compound, case, method, remark, "bottom of the slab's unoccupied states relative to vacuum at the end of the step, with any evolved gas removed [eV]"
"Si(111), with one H on each top Si atom", "etch step (*Si)Ge(OH)3 + HF(g) → *SiH + GeF(OH)3(g) (HF breaking the last Ge-Si back bond), 1.15 nm² cell", HSE06-D3(BJ)//r2SCAN+rVV10, "its k-points omit Γ, so the gap may be too wide", -3.42